First-principles data

orthorhombic YLuO2Br2 (space group #51); r2SCAN; electronic permittivity by r2SCAN: 3.81
Ir/BaZrO3 stack at a strain of −1% with BO2 termination, Ca and Ge in the oxide's near-surface region and Ru inserted between metal and oxide; PBEsol slabs in finite fields; dead layer: -0.00678 Å of SiO₂; capacitor's equivalent oxide thickness: 1.58 Å
(110) L21 AlCu2Sc surface; PBE; work function: 3.8 eV
tetragonal Ag2BrCl (space group #123); r2SCAN+rVV10; density: 6.18 g/cm³; energy above competing phases: 7 meV/atom; cohesive energy: 2.83 eV/atom
ZnSe, doped with 10^18 cm⁻³ Li, grown at 1000 °C with anion share 1; HSE (33% exact exchange) defect energies with mass action; log10 of the holes per cm³: 17.72; log10 of the solubility per cm³: 20.42; supersaturation: -0.624 eV
(101) tetragonal CdRh2Ge surface (space group #123); r2SCAN; work function: 4.5 eV
monoclinic SnSiS3 (space group #14); r2SCAN+rVV10; calculated band gap: 2.4 eV
surface of HO–Si–S–Si–OH dimers strained by +0.5%; PBE; strain and crowding energy: 0.14 eV per dimer; ionisation energy: 4.64 eV
orthorhombic SnHfO4 (space group #31); r2SCAN+rVV10; electron effective mass: 0.40 m_e
monoclinic Cu9Tl2Se6 (space group #11); r2SCAN; magnetic moment: 0.0 μB/atom
AlSb, doped with 10^19 cm⁻³ Zn, grown at 700 °C with anion share 0.6; VASP (PBEsol with hybrid band edges); log10 of the holes per cm³: 19.00; acceptor level: 0.0335 eV; supersaturation: -0.248 eV
cubic cesium zirconium iodide (space group #225); r2SCAN+rVV10; magnetic moment: 0.0 μB/atom
rhombohedral ZrHoN2 (space group #166); r2SCAN; density: 9.08 g/cm³; energy above competing phases: -9 meV/atom; states at Fermi level: 0.23 per eV per atom
tetragonal AlPt3 (space group #127); r2SCAN; volume: 15 Å³/atom
ScPd2Si2 (space group I4/mmm), interstitial H; r2SCAN; binding energy of one added H atom: -0.64 eV; volume that one added H atom takes up: 1.7 Å³; change of the cell's net moment with one H atom added: 0.00 μB
cubic Sc2Sr3Ge3O12 (space group #230); r2SCAN; density: 4.82 g/cm³; energy above competing phases: -44 meV/atom; cohesive energy: 5.86 eV/atom